Calculated properties

When trigonal CaEu(OH)₂Br₂ (P3m1, #156) is calculated with r2SCAN with spin–orbit coupling, the magnetic anisotropy constant is 1.10 MJ/m³, the magnetic anisotropy energy is 1.0 meV per magnetic atom, the magnetic anisotropy field is 5.0 T, the magnetic hardness parameter is 2.12 and the bound on the energy product is 61 kJ/m³.

When the V_Nd defect in double perovskite Sr₂NdTaO₆ is calculated with r2SCAN with HSE06 band edges, the zero phonon line (electron capture at charge -2) is 3.87 eV, the relaxation energy (electron capture at charge -2) is 1.36 eV, the mean phonon energy (electron capture at charge -2) is 47 meV, the lower bound on the Huang Rhys factor (electron capture at charge -2) is 29.2, the classical barrier to nonradiative capture (electron capture at charge -2) is 1.15 eV and the emission peak if radiative (electron capture at charge -2) is 2.51 eV.

We ran r2SCAN with spin–orbit coupling on orthorhombic Rh₂Se₃ (Pbcn, #60) (remark: The undoped crystal's own electrons and holes change the coefficient by 10 μV/K or more up to 10²⁰ per cm³ at 300 K, up to 10²⁰ at 600 K and up to 10²¹ at 900 K, and the second set's often at heavier doping and lower temperature too. Those values, of which some even have their sign reversed, hang on the overlap, and on giving electrons and holes the same relaxation time. r2SCAN can close a real gap) and found that its undoped Seebeck coefficient (c, 900 K) is -9 μV/K.

When orthorhombic Cu₂CdGeTe₂Se₂ (Fmm2, #42) is calculated with GW (G0W0 from HSE06), the calculated least direct gap is 0.86 eV.